Relaxed structures from a DFT study of interstitial Li at the B core of the 90° Shockley partial in BAs (F-43m)

They can include metastable forms and reference structures, such as a clean host or a free molecule. Learned potentials proposed many of the starting structures, and made any amorphous part.

The defect in the dipole's cell (As288B288Li, charge +1), relaxed in r2SCAN:
577
Lattice="16.5858 -16.6472 0.0114 18.557 16.6472 -0.0169 0 0 13.5337" pbc="T T T"
As 17.326 -14.203 0.022
B 19.238 -13.494 0.021
As 13.287 -11.441 0.017
As 19.152 -11.423 0.015
B 15.239 -10.737 0.018
B 21.07 -10.703 0.009
As 9.282 -8.681 0.018
As 15.205 -8.656 0.014
As 21.041 -8.65 0.007
B 17.163 -7.966 0.013
As 17.182 -5.89 0.013
As 22.988 -5.917 0.003
B 24.933 -5.261 0.02
B 7.254 -5.173 0.012
B 13.267 -5.176 0.009
B 19.145 -5.203 0.009
As 24.965 -3.21 0.03
As 7.188 -3.081 0.01
As 13.35 -3.089 0.014
As 19.227 -3.129 0.01
B 3.207 -2.428 0.026
B 15.363 -2.414 0.011
B 21.199 -2.45 0.001
As 15.583 -0.34 0.026
B 0.982 0.356 0.03
B 17.566 0.352 0.006
As 17.796 2.424 0.01
As 29.997 2.376 0.016
As 6.49 2.491 0.005
As 12.068 2.556 0.025
B 25.823 3.014 0.036
B 19.785 3.118 0.007
B 31.937 3.128 0.01
B 14.005 3.179 0.009
As 25.848 5.132 0.017
As 14.078 5.229 0.009
As 19.889 5.193 0.007
B 27.839 5.844 0.005
B 16.021 5.903 0.006
B 21.872 5.874 0.009
As 10.252 7.978 -0.007
As 16.052 7.963 0.006
As 21.904 7.96 0.007
B 12.191 8.637 0.015
B 17.993 8.659 0.003
B 23.873 8.653 0.011
As 12.182 10.676 0.032
As 17.974 10.73 0.001
As 23.856 10.749 0.005
B 14.104 11.373 -0.004
B 19.911 11.432 0.002
As 19.832 13.508 0.001
B 15.939 14.179 -0.007
B 26.907 -2.584 0.109
As 2.984 -0.337 0.063
B 6.74 0.397 0.077
B 11.61 0.573 0.297
As 27.213 -0.589 0.412
B 9.956 0.569 0.989
As 29.489 -0.557 1.544
As 9.33 2.545 1.523
As 10.307 -3.008 1.593
B 7.362 5.97 1.641
As 14.407 -14.213 1.71
B 16.333 -13.499 1.713
As 16.237 -11.428 1.708
As 22.039 -11.394 1.691
B 12.257 -10.783 1.707
B 18.173 -10.73 1.706
As 12.238 -8.672 1.7
As 18.138 -8.659 1.703
As 23.932 -8.648 1.677
B 8.29 -7.966 1.71
B 14.213 -7.969 1.707
B 20.08 -7.963 1.7
B 25.875 -8.004 1.695
As 25.874 -5.976 1.705
As 14.233 -5.875 1.707
As 20.097 -5.899 1.7
As 8.291 -5.84 1.698
B 16.216 -5.195 1.706
B 22.046 -5.22 1.696
B 10.281 -5.126 1.651
As 22.114 -3.153 1.698
As 4.239 -3.104 1.717
As 16.3 -3.115 1.709
B 29.701 -2.583 1.696
B 24.065 -2.493 1.714
B 6.194 -2.364 1.73
B 12.391 -2.351 1.684
B 18.289 -2.427 1.701
As 18.486 -0.354 1.692
As 24.238 -0.409 1.682
B 20.487 0.342 1.668
B 33.228 0.348 1.683
B 14.701 0.367 1.726
As 14.903 2.442 1.703
As 20.745 2.41 1.691
As 3.637 2.457 1.705
B 28.871 2.982 1.704
B 16.866 3.127 1.702
B 22.781 3.075 1.692
B 5.513 3.198 1.684
B 11.18 3.309 1.684
As 28.828 5.119 1.696
As 16.966 5.198 1.698
As 22.858 5.166 1.697
As 11.205 5.312 1.692
B 24.859 5.832 1.717
B 13.143 5.936 1.698
B 18.927 5.891 1.697
As 13.159 7.972 1.705
As 18.964 7.967 1.696
As 24.877 7.953 1.703
B 15.09 8.656 1.698
B 20.923 8.662 1.696
As 15.072 10.711 1.697
As 20.907 10.745 1.695
B 16.992 11.418 1.693
B 22.86 11.456 1.696
As 16.917 13.486 1.686
B 18.826 14.2 1.69
As 18.614 16.291 1.696
B 27.804 -5.321 1.755
As 27.799 -3.294 1.799
As 12.735 -0.281 1.768
B 3.958 0.378 1.765
As 26.738 2.313 1.776
As 6.024 -0.265 1.863
B 26.194 0.283 1.939
As 9.854 -0.236 3.015
B 8.345 3.285 3.241
B 9.402 -2.295 3.29
As 32.275 -0.384 3.342
B 23.305 0.304 3.344
B 30.234 0.31 3.316
As 8.33 5.305 3.31
As 17.33 -14.202 3.403
B 19.24 -13.489 3.404
As 13.282 -11.449 3.397
As 19.151 -11.424 3.397
B 15.236 -10.743 3.397
B 21.071 -10.72 3.39
As 9.28 -8.684 3.398
As 15.204 -8.661 3.396
As 21.039 -8.664 3.389
B 11.25 -7.955 3.387
B 17.163 -7.969 3.394
B 22.97 -7.982 3.376
As 17.183 -5.894 3.394
As 22.973 -5.943 3.386
As 11.26 -5.836 3.369
B 24.915 -5.318 3.391
B 13.255 -5.16 3.399
B 19.145 -5.204 3.391
B 7.306 -5.112 3.397
As 24.929 -3.3 3.397
As 30.64 -3.21 3.408
As 13.315 -3.065 3.407
As 19.226 -3.132 3.39
As 7.295 -2.975 3.389
B 3.191 -2.432 3.398
B 15.346 -2.407 3.405
B 21.189 -2.446 3.386
As 21.353 -0.371 3.371
As 2.966 -0.34 3.412
As 15.559 -0.334 3.44
B 0.99 0.358 3.39
B 11.794 0.4 3.442
B 17.569 0.353 3.409
As 17.801 2.425 3.393
As 23.715 2.363 3.414
As 29.965 2.384 3.376
As 12.03 2.484 3.37
As 6.465 2.565 3.388
B 13.979 3.144 3.391
B 19.792 3.116 3.386
B 31.925 3.118 3.377
As 25.843 5.126 3.434
As 14.065 5.209 3.389
As 19.894 5.194 3.386
B 27.839 5.837 3.396
B 16.013 5.891 3.389
B 21.879 5.877 3.387
B 10.251 5.971 3.376
As 10.252 7.994 3.388
As 16.047 7.954 3.387
As 21.913 7.97 3.385
B 12.195 8.638 3.401
B 17.988 8.654 3.387
B 23.889 8.672 3.39
As 12.189 10.669 3.421
As 17.97 10.725 3.384
As 23.884 10.783 3.383
B 14.101 11.383 3.396
B 19.906 11.427 3.384
As 19.824 13.501 3.379
B 15.937 14.181 3.376
B 26.826 -2.595 3.507
B 25.813 3.007 3.477
B 6.915 0.569 3.678
As 26.514 -0.593 3.812
B 8.564 0.584 4.354
As 24.226 -0.566 4.929
As 9.189 2.537 4.918
As 10.301 -3.012 5.032
B 33.216 0.347 5.046
B 7.371 5.955 5.029
As 14.391 -14.217 5.088
B 16.324 -13.506 5.093
As 16.231 -11.432 5.091
As 22.037 -11.387 5.09
B 12.281 -10.75 5.089
B 18.168 -10.735 5.089
As 12.253 -8.655 5.079
As 18.133 -8.664 5.087
As 23.936 -8.652 5.065
B 8.288 -7.972 5.091
B 14.222 -7.96 5.086
B 20.074 -7.973 5.082
B 25.873 -7.987 5.088
As 25.873 -5.957 5.097
As 14.241 -5.874 5.084
As 20.088 -5.913 5.083
As 8.29 -5.85 5.083
B 27.808 -5.306 5.124
B 16.222 -5.194 5.085
B 22.032 -5.243 5.077
B 10.275 -5.131 5.067
As 22.083 -3.193 5.078
As 4.215 -3.123 5.081
As 16.31 -3.118 5.086
B 24.023 -2.579 5.074
B 29.66 -2.507 5.087
B 6.148 -2.365 5.07
B 18.297 -2.426 5.083
B 12.346 -2.346 5.121
As 18.498 -0.352 5.091
As 29.478 -0.413 5.055
B 20.477 0.347 5.071
B 3.84 0.376 5.116
B 14.585 0.373 5.145
As 14.888 2.441 5.09
As 20.733 2.417 5.083
As 3.634 2.464 5.086
B 16.862 3.122 5.082
B 22.75 3.097 5.084
B 28.953 3.086 5.096
B 5.518 3.216 5.087
B 11.131 3.179 5.056
As 11.177 5.238 5.062
As 16.964 5.196 5.081
As 22.848 5.18 5.084
As 28.879 5.174 5.083
B 13.122 5.901 5.081
B 18.928 5.886 5.079
B 24.845 5.855 5.101
As 13.147 7.95 5.088
As 18.963 7.962 5.078
As 24.871 7.962 5.086
B 15.085 8.638 5.079
B 20.922 8.654 5.078
As 15.073 10.692 5.078
As 20.902 10.737 5.074
B 16.991 11.416 5.075
B 22.853 11.442 5.074
As 16.92 13.488 5.07
B 18.832 14.201 5.071
As 18.624 16.292 5.057
As 27.797 -3.275 5.16
As 5.793 -0.284 5.161
As 12.505 -0.259 5.239
As 26.986 2.347 5.165
B 27.529 0.306 5.326
As 8.697 -0.239 6.341
B 9.138 -2.336 6.641
As 7.175 -3.097 6.747
As 21.431 -0.38 6.729
As 32.353 -0.376 6.748
B 23.484 0.305 6.701
B 30.411 0.305 6.716
As 23.754 2.372 6.745
B 8.347 3.257 6.659
As 8.323 5.285 6.716
As 17.324 -14.203 6.788
B 19.235 -13.492 6.785
As 13.286 -11.441 6.783
As 19.151 -11.421 6.781
B 15.239 -10.737 6.784
B 21.07 -10.704 6.777
As 9.282 -8.681 6.783
As 15.205 -8.656 6.78
As 21.041 -8.65 6.775
B 11.256 -7.966 6.769
B 17.163 -7.966 6.779
B 22.978 -7.965 6.76
As 11.275 -5.859 6.75
As 17.182 -5.89 6.779
As 22.988 -5.917 6.77
B 24.933 -5.261 6.787
B 7.255 -5.185 6.776
B 13.268 -5.176 6.776
B 19.145 -5.203 6.776
As 24.965 -3.21 6.797
As 30.641 -3.226 6.762
As 13.352 -3.089 6.774
As 19.227 -3.129 6.776
B 3.206 -2.428 6.786
B 15.364 -2.414 6.776
B 21.199 -2.45 6.768
As 2.973 -0.338 6.82
As 15.583 -0.34 6.788
B 0.975 0.357 6.795
B 6.736 0.397 6.832
B 17.565 0.352 6.771
As 17.796 2.424 6.775
As 29.997 2.376 6.783
As 6.49 2.493 6.769
As 12.067 2.555 6.788
B 25.823 3.014 6.802
B 19.785 3.118 6.773
B 31.937 3.128 6.777
B 14.004 3.178 6.775
As 25.848 5.132 6.783
As 14.077 5.228 6.775
As 19.889 5.193 6.773
B 27.839 5.844 6.772
B 10.25 5.946 6.752
B 16.021 5.903 6.772
B 21.872 5.874 6.776
As 10.252 7.977 6.76
As 16.052 7.963 6.773
As 21.903 7.959 6.773
B 12.191 8.637 6.782
B 17.993 8.659 6.769
B 23.873 8.65 6.777
As 12.182 10.675 6.799
As 17.973 10.73 6.768
As 23.854 10.746 6.769
B 14.104 11.373 6.763
B 19.911 11.431 6.767
As 19.83 13.507 6.767
B 15.939 14.179 6.759
B 26.907 -2.584 6.876
B 11.614 0.569 7.061
As 27.213 -0.589 7.178
B 9.962 0.572 7.75
As 29.489 -0.557 8.311
As 9.331 2.543 8.292
As 23.932 -8.65 8.445
B 10.282 -5.136 8.418
As 10.333 -3.018 8.362
As 24.238 -0.409 8.449
B 20.487 0.342 8.434
B 7.363 5.966 8.409
As 14.406 -14.213 8.477
B 16.332 -13.499 8.48
As 16.236 -11.427 8.475
As 22.04 -11.397 8.459
B 12.257 -10.783 8.474
B 18.172 -10.73 8.473
As 12.238 -8.672 8.467
As 18.138 -8.659 8.47
B 8.29 -7.969 8.477
B 14.213 -7.969 8.473
B 20.08 -7.963 8.467
B 25.875 -8.005 8.462
As 25.874 -5.976 8.472
As 14.233 -5.875 8.474
As 20.097 -5.899 8.467
As 8.291 -5.844 8.464
B 27.804 -5.322 8.522
B 16.216 -5.194 8.472
B 22.046 -5.22 8.463
As 22.113 -3.153 8.465
As 4.223 -3.111 8.483
As 16.3 -3.114 8.475
B 29.701 -2.583 8.463
B 24.065 -2.493 8.481
B 6.168 -2.378 8.498
B 18.289 -2.427 8.467
B 12.41 -2.348 8.451
Li 8.203 -1.252 8.497
As 18.486 -0.354 8.458
As 12.747 -0.279 8.529
B 33.227 0.348 8.45
B 3.914 0.39 8.529
B 14.709 0.369 8.491
As 26.738 2.313 8.543
As 14.905 2.444 8.469
As 20.745 2.41 8.457
As 3.631 2.466 8.472
B 28.871 2.982 8.471
B 16.867 3.127 8.468
B 22.781 3.075 8.459
B 5.515 3.192 8.454
B 11.182 3.306 8.45
As 28.828 5.119 8.462
As 16.966 5.198 8.465
As 22.858 5.166 8.464
As 11.205 5.311 8.459
B 24.859 5.831 8.484
B 13.144 5.935 8.465
B 18.928 5.891 8.464
As 13.159 7.972 8.472
As 18.964 7.966 8.463
As 24.876 7.952 8.47
B 15.09 8.656 8.464
B 20.923 8.66 8.463
As 15.072 10.71 8.464
As 20.904 10.743 8.461
B 16.992 11.418 8.459
B 22.86 11.45 8.462
As 16.916 13.485 8.453
B 18.826 14.2 8.457
As 18.611 16.291 8.463
As 27.799 -3.294 8.566
As 5.961 -0.244 8.626
B 26.194 0.283 8.706
As 9.909 -0.211 9.864
B 8.35 3.278 10.015
B 22.97 -7.982 10.143
As 11.262 -5.837 10.14
B 9.447 -2.311 10.089
As 21.352 -0.371 10.138
As 32.275 -0.384 10.11
B 23.304 0.304 10.111
B 30.234 0.31 10.083
As 29.965 2.384 10.144
As 12.038 2.495 10.141
B 31.925 3.118 10.144
As 8.331 5.301 10.079
B 10.251 5.969 10.143
As 19.822 13.5 10.147
B 15.937 14.18 10.143
As 17.328 -14.202 10.171
B 19.237 -13.488 10.175
As 13.282 -11.449 10.164
As 19.15 -11.423 10.165
B 15.236 -10.743 10.164
B 21.071 -10.721 10.158
As 9.28 -8.685 10.166
As 15.204 -8.661 10.163
As 21.039 -8.665 10.156
B 11.251 -7.956 10.154
B 17.163 -7.969 10.161
As 17.183 -5.894 10.161
As 22.973 -5.943 10.153
B 24.915 -5.318 10.158
B 13.257 -5.161 10.166
B 19.144 -5.203 10.158
B 7.306 -5.132 10.167
As 24.929 -3.3 10.164
As 30.64 -3.21 10.174
As 13.32 -3.065 10.178
As 19.226 -3.132 10.157
As 7.269 -3.002 10.191
B 3.19 -2.432 10.17
B 15.349 -2.406 10.172
B 21.189 -2.446 10.153
As 2.956 -0.341 10.187
As 15.563 -0.333 10.207
B 0.984 0.359 10.158
B 11.843 0.412 10.215
B 17.571 0.353 10.176
As 17.801 2.425 10.16
As 23.715 2.363 10.181
As 6.47 2.558 10.16
B 25.813 3.007 10.244
B 13.986 3.147 10.159
B 19.793 3.116 10.153
As 25.843 5.126 10.201
As 14.067 5.212 10.156
As 19.894 5.194 10.153
B 27.839 5.836 10.163
B 16.015 5.892 10.156
B 21.879 5.876 10.154
As 10.252 7.993 10.154
As 16.047 7.955 10.154
As 21.912 7.969 10.153
B 12.195 8.637 10.168
B 17.989 8.654 10.154
B 23.888 8.668 10.157
As 12.188 10.669 10.188
As 17.97 10.725 10.151
As 23.879 10.778 10.153
B 14.101 11.382 10.163
B 19.905 11.426 10.151
B 26.826 -2.595 10.274
B 6.926 0.561 10.466
As 26.514 -0.593 10.578
B 8.576 0.561 11.19
As 24.226 -0.566 11.696
As 9.188 2.53 11.697
As 12.253 -8.655 11.847
As 23.936 -8.652 11.831
B 20.074 -7.973 11.849
As 20.088 -5.912 11.85
B 22.032 -5.242 11.844
B 10.277 -5.134 11.838
As 22.082 -3.193 11.845
As 10.305 -3.016 11.831
B 24.023 -2.579 11.841
As 29.478 -0.413 11.822
B 20.477 0.347 11.839
B 33.217 0.347 11.814
B 11.131 3.179 11.828
As 11.177 5.238 11.831
As 16.965 5.197 11.848
B 13.122 5.901 11.848
B 18.928 5.887 11.846
B 7.371 5.955 11.796
As 18.963 7.962 11.845
B 15.085 8.638 11.846
B 20.921 8.654 11.846
As 15.073 10.692 11.845
As 20.901 10.736 11.842
B 16.991 11.416 11.842
B 22.852 11.441 11.844
As 16.92 13.488 11.837
B 18.833 14.201 11.84
As 18.624 16.292 11.828
As 14.391 -14.217 11.856
B 16.324 -13.506 11.861
As 16.231 -11.432 11.858
As 22.038 -11.388 11.856
B 12.281 -10.75 11.856
B 18.168 -10.735 11.857
As 18.133 -8.664 11.854
B 8.288 -7.972 11.859
B 14.222 -7.961 11.853
B 25.873 -7.987 11.854
As 25.873 -5.957 11.863
As 8.291 -5.851 11.858
As 14.241 -5.874 11.852
B 27.808 -5.306 11.891
B 16.222 -5.194 11.852
As 27.797 -3.275 11.927
As 4.212 -3.125 11.856
As 16.31 -3.118 11.855
B 29.66 -2.507 11.854
B 6.143 -2.368 11.867
B 18.297 -2.426 11.85
B 12.351 -2.347 11.892
As 18.498 -0.352 11.859
As 5.794 -0.287 11.942
B 3.841 0.374 11.885
B 14.594 0.374 11.915
As 26.986 2.347 11.932
As 14.891 2.442 11.86
As 20.733 2.417 11.85
As 3.634 2.463 11.854
B 16.863 3.122 11.85
B 22.75 3.097 11.851
B 28.953 3.086 11.863
B 5.52 3.213 11.857
As 22.847 5.18 11.851
As 28.879 5.174 11.85
B 24.845 5.855 11.868
As 13.147 7.95 11.855
As 24.871 7.962 11.854
As 12.52 -0.258 12.018
B 27.529 0.306 12.093
As 8.673 -0.266 13.183
B 9.132 -2.328 13.438
B 8.345 3.26 13.428
B 11.257 -7.966 13.537
B 22.978 -7.964 13.526
As 11.275 -5.859 13.522
As 30.641 -3.226 13.529
As 21.431 -0.38 13.496
As 32.353 -0.376 13.515
B 23.484 0.305 13.468
B 30.411 0.305 13.483
As 23.754 2.372 13.512
As 8.322 5.287 13.483
B 10.25 5.948 13.519
